fluorinated wurtzite ZnO(10-10) (F coverage 11.9 nm⁻²), C atom (bonded to 3 H and C) of intact adsorbed EtSH, coverage 0.75 per nm² / r²SCAN on r²SCAN+rVV10 geometries (remark: the surface is metastable, as it has a lower form; a bond of the surface opens) / Bader effective charge of carbon in the ground state: -0.01 e / Bader charge of C with the core hole (hole charge included): -1.12 e / screening electrons gained by the adsorbate with the core hole (Bader count, which overstates charge transfer): 0.11
F-covered GaAs(110) at a coverage of 5.9 F atoms/nm², starting from the clean surface, removal of one surface atom as GaF(g), 1.35 nm² cell / HSE06//r²SCAN+rVV10 (remark: not checked against measurements; a rebuilt layer, which a real surface needn't reach; an upper bound) / energy cost of removal at the easiest site found, with any ligands abstracted from the surface: 2.23 eV